Calculated properties

PBEsol gives the (100) face of Mo₃IrPt₂ (space group P2/m) (4.9-Å-thick slab) a specific surface energy of 2.57 J/m2.
r²SCAN predicts that platinum on the iron site in BaFe₂Al₉ (space group P6/mmm) (1-in-4 replacement) has a unit-cell parameter a of 7.994 Å, a cell length c of 3.979 Å, an average distance from the dopant site to its 9 nearest neighbors of 2.564 Å and a volume change per atom of 2.115 %.
rVV10 gives Ta2WMoSe8 (space group P3m1) a unit-cell parameter a of 3.426 Å and a cell length c of 26.15 Å.
r²SCAN predicts that a neutral Sr interstitial in Sr4RuFeO8 (space group Cmmm) (28-atom cell, from the pure elements) has a defect formation energy of 1.09 eV.
HSE06 gives ordered In₀.₈Al₀.₂Sb (space group I4̄m2) a theoretical largest energy gap near the Fermi level of 0.661 eV and a theoretical HOMO-LUMO gap of 0.661 eV.
HSE06 predicts that oxygen on the sulfur site in copper zinc tin sulfide (Cu₂ZnSnS₄) (space group I4̄) (1-in-16 replacement) (remark: doubtful: it includes the strain energy of another functional's geometry) has a ΔE_sub of -0.51 eV.
HSE06+D3(BJ) predicts that an isolated sheet of Nb₂CSe₂ (space group P3̄m1) (1L nanosheet) (remark: doubtful) has a work function of 5.20 eV.
r²SCAN gives the (110) face of Ti₂CrAg (space group P4/mmm) (8.5-Å-thick slab) a DOS near EF (about ±0.2 eV) of 0.939 states/eV per atom.
PET-OMat-S (machine-learned potential) gives Mn₂ZnC (space group R3̄m) (remark: without LO-TO splitting) a highest optical phonon frequency at Γ of 640 cm^-1.
r2SCAN+D3(BJ)-ATM gives AsSBr (space group P2₁/m) a formation energy per atom of -0.41 eV per atom.
r2SCAN+rVV10 gives the (010) face of Y₂BiSbO₈ (space group Cmmm) (10.8-Å-thick slab) an IP of 7.14 eV.
HLE17 predicts that PtV₂Te₆ (space group C2/m) has a magnetization M of 0.42 μB per atom.